PbTl4Br6 (R-3c) was studied in r2SCAN+rVV10, where its computed direct gap E_g,dir with spin-orbit coupling included equals 2.77 eV.
Within r²SCAN, RuSbAs (P21/c) is found to have a computed direct gap E_g,dir with spin-orbit coupling included of 0.71 eV.
Within r2SCAN+rVV10, ThK2I4Br2 (C2/m) is found to have a computed direct gap E_g,dir with spin-orbit coupling included of 3.42 eV.
Within r2SCAN+rVV10, Hg3K2Br8 (C2/m) is found to have a computed direct gap E_g,dir with spin-orbit coupling included of 2.78 eV.
ScTlK2Br6 (R3) was studied in r2SCAN+rVV10, where its computed direct gap E_g,dir with spin-orbit coupling included equals 3.17 eV.
bismuth magnesium titanate (Bi2MgTiO6) (P21/c) was studied in r²SCAN, where its computed direct gap E_g,dir with spin-orbit coupling included equals 2.47 eV.
Within r2SCAN+rVV10, ScInSn2Cl8 (P-1) is found to have a computed direct gap E_g,dir with spin-orbit coupling included of 2.79 eV.
Within r2SCAN+rVV10, GaGeSbSe (P3m1) is found to have a computed direct gap E_g,dir with spin-orbit coupling included of 0.49 eV.